| formula | symmetry | case | method | remark | net magnetic moment [μB/atom] |
|---|---|---|---|---|---|
| Ni₅B₂ | Cmmm | FM ordering | HSE06 | - | 0.39 |
| Co₉InSn₂ | P4/mmm | - | PBEsol | - | 0.86 |
| CoCuAl₂ | P4/mmm | - | r2SCAN | - | 0.16 |
| Mn₂Pt₃ | I4/mmm | - | BEEF-vdW | not the ground state | 1.78 |
| VSnS₂Se₂ | C2/m | - | LDA | - | 0.13 |
| Co₂PtPd | Pmmm | - | AM05 | - | 1.10 |
| FeIrNiAl | Pmmm | - | MS-B86bl | - | 0.91 |
| CuIn4MnSe8 | R3m | - | r2SCAN | - | 0.29 |
| VCrFe₄ | F4̄3m | - | PBEsol | doubtful | 0.27 |
| La₂NiS₄ | Fmmm | - | PBEsol | - | 0.00 |
| CoPtPd2 | Pmm2 | - | WC | - | 0.74 |
| Rb₂VF₄ | I4/mmm | ++− spin pattern | r2SCAN | - | 0.14 |
| La₂CrCu₃P₄ | P4̄m2 | lattice fixed to that of La₂CrIr₃P₄ | rMGGAC | - | 0.47 |
| OsTlI₆ | R3̄m | - | r2SCAN | - | 0.00 |
| CrSiS₃ | R3̄ | - | mBJ | not the ground state | 0.60 |
| Mo₂Ta₂S₃Te₅ | P3m1 | - | LDA | - | 0.00 |
| Ba₂FePtN | P4/mmm | pressure: 4 GPa | r2SCAN | - | 0.00 |
| TiHf₂VO₈ | C222 | (100) biaxial strain, ε = +2% | HSE06 | - | 0.08 |
| Cs₂RuI₆ | Fm3̄m | - | MS2 | - | 0.22 |
| Ag₄Co | Ibam | under uniaxial strain of +1.5% in the [100] direction | r2SCAN | - | 0.38 |
| Cu₂MnSbS₄ | Fmm2 | ++− spin pattern | WC | - | 0.15 |
| Mn3Pt4Ni | Cmmm | - | r2SCAN | - | 0.00 |
| VMoCu14 | Imm2 | on the lattice of VMoNi14 | PBEsol | - | 0.10 |
| Cr₂TiTa₂C₅ | R3m | - | WC | - | 0.29 |
| Ti₃Cr₂C₂N₃ | I4mm | pressure: 12 GPa | HSE06 | - | 0.49 |
| Mn₆CO₂ | P3̄1m | pressure: 10 GPa | HSE06 | - | 2.89 |
| VAu₂ | Cmcm | -4.5% [100] uniaxial strain, lateral dimensions fixed | HSE06 | doubtful | 0.00 |
| Nb₃VSe₈ | P6̄m2 | - | HSE06+D3(BJ) | - | 0.32 |
| NbAlCo | P6₃/mmc | lattice fixed to that of NbRuCo | PBEsol | - | 0.00 |
| TiMoReSe6 | P3m1 | - | HSE06 | - | 0.08 |
| Mn₂Fe₃Pt₅ | P4/mmm | lattice fixed to that of Mn₂Fe₃Ni₅ | AM05 | doubtful | 0.43 |
| Mn₂FeIr₂CoGa₂ | P4̄m2 | - | PBEsol+SOC | - | 0.89 |